Computed values

| Compound | Space group | System | Method | Remark | Result |
|---|---|---|---|---|---|
| rhombohedral TlGaF<sub>6</sub> | R-3 | in the InGaF<sub>6</sub> lattice | PBEsol | - | polycrystalline shear modulus in the Voigt-Reuss-Hill approximation 24.01 GPa; VRH Young's modulus 58.21 GPa; elastic tensor component C<sub>11</sub> 59.42 GPa; elastic tensor component C<sub>12</sub> 2.08 GPa; elastic tensor component C<sub>13</sub> 32.76 GPa |
| triclinic Zn<sub>3</sub>PbHg<sub>2</sub>S<sub>6</sub> | P1 | - | MACE-MPA-0 (machine-learned potential) | - | polycrystalline shear modulus in the Voigt-Reuss-Hill approximation 12.65 GPa; VRH Young's modulus 34.96 GPa; ν<sub>VRH</sub> 0.382; longitudinal wave speed c<sub>L</sub> in a polycrystal 3.421 km s⁻¹; shear sound speed (polycrystalline) 1.495 km s⁻¹; θ<sub>D</sub>^el 173.3 K |
| SrTlO6I | P312 | - | PBEsol | - | polycrystalline shear modulus in the Voigt-Reuss-Hill approximation 33.89 GPa; VRH Young's modulus 89.34 GPa; elastic tensor component C<sub>11</sub> 169.4 GPa; elastic tensor component C<sub>12</sub> 100.2 GPa; elastic tensor component C<sub>13</sub> 47.29 GPa |
| tetragonal TaMnNi<sub>2</sub> | P4/mmm | - | PET-OMat-S (machine-learned potential) | - | polycrystalline shear modulus in the Voigt-Reuss-Hill approximation 92.12 GPa; VRH Young's modulus 232.2 GPa; elastic tensor component C<sub>11</sub> 213.4 GPa; elastic tensor component C<sub>12</sub> 136.7 GPa; elastic tensor component C<sub>13</sub> 113.3 GPa; elastic tensor component C<sub>33</sub> 308.9 GPa |
| rhombohedral CuGeO<sub>3</sub> | R3c | - | SevenNet-l3i5 (machine-learned potential) | - | polycrystalline shear modulus in the Voigt-Reuss-Hill approximation 38.65 GPa; VRH Young's modulus 108.7 GPa; elastic tensor component C<sub>11</sub> 300.3 GPa; elastic tensor component C<sub>12</sub> 193.6 GPa; elastic tensor component C<sub>13</sub> 122.2 GPa; elastic tensor component C<sub>33</sub> 271.6 GPa |
| tetragonal HfTiZr<sub>4</sub>Si<sub>4</sub> | P4/m | - | PET-OMat-S (machine-learned potential) | - | polycrystalline shear modulus in the Voigt-Reuss-Hill approximation 84.18 GPa; VRH Young's modulus 209.0 GPa; elastic tensor component C<sub>11</sub> 248.4 GPa; elastic tensor component C<sub>12</sub> 67.41 GPa; elastic tensor component C<sub>13</sub> 96.59 GPa; elastic tensor component C<sub>33</sub> 197.2 GPa |
| orthorhombic GeO | Pnma | - | rev-vdW-DF2 | - | polycrystalline shear modulus in the Voigt-Reuss-Hill approximation 20.03 GPa; VRH Young's modulus 48.97 GPa; ν<sub>VRH</sub> 0.222 |
| SrCaY₂O₈ | Cm | - | MACE-MPA-0 (machine-learned potential) | - | polycrystalline shear modulus in the Voigt-Reuss-Hill approximation 32.01 GPa; VRH Young's modulus 85.30 GPa; ν<sub>VRH</sub> 0.333; longitudinal wave speed c<sub>L</sub> in a polycrystal 5.606 km s⁻¹; shear sound speed (polycrystalline) 2.808 km s⁻¹; θ<sub>D</sub>^el 382.1 K |
| triclinic HgBe<sub>2</sub>Zn<sub>2</sub>STe<sub>4</sub> | P1 | - | SevenNet-0 (machine-learned potential) | - | polycrystalline shear modulus in the Voigt-Reuss-Hill approximation 15.09 GPa; VRH Young's modulus 41.03 GPa; ν<sub>VRH</sub> 0.359; longitudinal wave speed c<sub>L</sub> in a polycrystal 3.453 km s⁻¹; shear sound speed (polycrystalline) 1.618 km s⁻¹; θ<sub>D</sub>^el 183.8 K |
| CoPtPd2 | I-4m2 | - | PET-OMat-S (machine-learned potential) | - | polycrystalline shear modulus in the Voigt-Reuss-Hill approximation 66.31 GPa; VRH Young's modulus 176.1 GPa; elastic tensor component C<sub>11</sub> 218.8 GPa; elastic tensor component C<sub>12</sub> 146.1 GPa; elastic tensor component C<sub>13</sub> 143.4 GPa; elastic tensor component C<sub>33</sub> 232.0 GPa |
| tetragonal LiO<sub>2</sub>I | P4<sub>2</sub>/ncm | - | rev-vdW-DF2 | - | polycrystalline shear modulus in the Voigt-Reuss-Hill approximation 18.75 GPa; VRH Young's modulus 48.99 GPa; elastic tensor component C<sub>11</sub> 64.96 GPa; elastic tensor component C<sub>12</sub> 49.63 GPa; elastic tensor component C<sub>13</sub> 21.99 GPa |
| rhombohedral Mg<sub>2</sub>ScN | R-3m | in the Mg<sub>2</sub>InN lattice | BEEF-vdW | - | polycrystalline shear modulus in the Voigt-Reuss-Hill approximation 28.75 GPa; VRH Young's modulus 75.01 GPa; elastic tensor component C<sub>11</sub> 146.3 GPa; elastic tensor component C<sub>12</sub> 37.00 GPa; elastic tensor component C<sub>13</sub> 28.92 GPa; elastic tensor component C<sub>33</sub> 103.3 GPa |
| monoclinic CdZn<sub>4</sub>SeTe<sub>4</sub> | Cm | - | SevenNet-l3i5 (machine-learned potential) | - | polycrystalline shear modulus in the Voigt-Reuss-Hill approximation 17.53 GPa; VRH Young's modulus 46.29 GPa; elastic tensor component C<sub>11</sub> 71.20 GPa; elastic tensor component C<sub>12</sub> 31.37 GPa; elastic tensor component C<sub>13</sub> 25.72 GPa; elastic tensor component C<sub>33</sub> 77.88 GPa |
| triclinic CuGaCl<sub>3</sub>Br | P1 | - | r2SCAN | - | polycrystalline shear modulus in the Voigt-Reuss-Hill approximation 7.36 GPa; VRH Young's modulus 17.93 GPa; ν<sub>VRH</sub> 0.218; longitudinal wave speed c<sub>L</sub> in a polycrystal 2.466 km s⁻¹; shear sound speed (polycrystalline) 1.480 km s⁻¹ |
| monoclinic As<sub>3</sub>N<sub>5</sub> | C2/c | - | PET-MAD-S 1.6 (machine-learned potential) | - | polycrystalline shear modulus in the Voigt-Reuss-Hill approximation 41.03 GPa; VRH Young's modulus 106.5 GPa; ν<sub>VRH</sub> 0.297; longitudinal wave speed c<sub>L</sub> in a polycrystal 5.972 km s⁻¹; shear sound speed (polycrystalline) 3.207 km s⁻¹; θ<sub>D</sub>^el 429.1 K |
| rhombohedral AgNi<sub>2</sub>IO<sub>6</sub> | R3 | - | PBEsol | not the ground state; doubtful: the run may have ended in a false, metastable or unconverged electronic or spin state | polycrystalline shear modulus in the Voigt-Reuss-Hill approximation 32.97 GPa; VRH Young's modulus 91.68 GPa; elastic tensor component C<sub>11</sub> 227.9 GPa; elastic tensor component C<sub>12</sub> 133.2 GPa; elastic tensor component C<sub>13</sub> 97.88 GPa; elastic tensor component C<sub>33</sub> 168.4 GPa |
| hexagonal CaCuOS | P6<sub>3</sub>mc | - | MACE-MPA-0 (machine-learned potential) | - | polycrystalline shear modulus in the Voigt-Reuss-Hill approximation 29.58 GPa; VRH Young's modulus 78.59 GPa; elastic tensor component C<sub>11</sub> 137.6 GPa; elastic tensor component C<sub>12</sub> 71.09 GPa; elastic tensor component C<sub>13</sub> 49.66 GPa; elastic tensor component C<sub>33</sub> 93.38 GPa |
| trigonal SrEu<sub>2</sub>Al<sub>6</sub>Ge<sub>6</sub> | P-31m | - | PET-OMat-S (machine-learned potential) | - | polycrystalline shear modulus in the Voigt-Reuss-Hill approximation 31.74 GPa; VRH Young's modulus 79.98 GPa; elastic tensor component C<sub>11</sub> 103.7 GPa; elastic tensor component C<sub>12</sub> 32.37 GPa; elastic tensor component C<sub>13</sub> 34.85 GPa; elastic tensor component C<sub>33</sub> 89.06 GPa |
| monoclinic LiC<sub>2</sub>O<sub>2</sub> | C2/m | - | MACE-MPA-0 (machine-learned potential) | - | polycrystalline shear modulus in the Voigt-Reuss-Hill approximation 18.18 GPa; VRH Young's modulus 48.32 GPa; ν<sub>VRH</sub> 0.329; longitudinal wave speed c<sub>L</sub> in a polycrystal 6.324 km s⁻¹; shear sound speed (polycrystalline) 3.195 km s⁻¹; θ<sub>D</sub>^el 469.3 K |
| tetragonal FePt<sub>5</sub>Zn<sub>4</sub> | P4/mmm | - | MACE-MPA-0 (machine-learned potential) | - | polycrystalline shear modulus in the Voigt-Reuss-Hill approximation 70.15 GPa; VRH Young's modulus 186.5 GPa; elastic tensor component C<sub>11</sub> 295.0 GPa; elastic tensor component C<sub>12</sub> 104.3 GPa; elastic tensor component C<sub>13</sub> 150.1 GPa; elastic tensor component C<sub>33</sub> 239.9 GPa |
| TaRhCu2 | Pmmn | - | SevenNet-l3i5 (machine-learned potential) | - | polycrystalline shear modulus in the Voigt-Reuss-Hill approximation 55.34 GPa; VRH Young's modulus 151.0 GPa; ν<sub>VRH</sub> 0.364; longitudinal wave speed c<sub>L</sub> in a polycrystal 4.587 km s⁻¹; shear sound speed (polycrystalline) 2.118 km s⁻¹; θ<sub>D</sub>^el 296.0 K |
| rhombohedral PdLi<sub>6</sub> | R-3m | - | PET-OMat-S (machine-learned potential) | - | polycrystalline shear modulus in the Voigt-Reuss-Hill approximation 6.47 GPa; VRH Young's modulus 17.77 GPa; elastic tensor component C<sub>11</sub> 42.66 GPa; elastic tensor component C<sub>12</sub> 16.78 GPa; elastic tensor component C<sub>13</sub> 11.82 GPa; elastic tensor component C<sub>33</sub> 42.77 GPa |
| tetragonal Ir<sub>2</sub>CoAl<sub>4</sub> | P4/mmm | in the Cu<sub>2</sub>CoAl<sub>4</sub> lattice | MACE-MPA-0 (machine-learned potential) | - | polycrystalline shear modulus in the Voigt-Reuss-Hill approximation 90.79 GPa; VRH Young's modulus 240.9 GPa; elastic tensor component C<sub>11</sub> 386.7 GPa; elastic tensor component C<sub>12</sub> 124.7 GPa; elastic tensor component C<sub>13</sub> 171.2 GPa; elastic tensor component C<sub>33</sub> 382.9 GPa |
| YbPt3B2 | P6/mmm | - | PBEsol | - | polycrystalline shear modulus in the Voigt-Reuss-Hill approximation 111.1 GPa; VRH Young's modulus 285.2 GPa; elastic tensor component C<sub>11</sub> 379.3 GPa; elastic tensor component C<sub>12</sub> 135.0 GPa; elastic tensor component C<sub>13</sub> 141.8 GPa; elastic tensor component C<sub>33</sub> 379.8 GPa |